Calculated properties

DD-r2SCANH predicts that BaSrYTaO6 (I-4, No. 82) has a calculated VBM–CBM gap of 6.13 eV.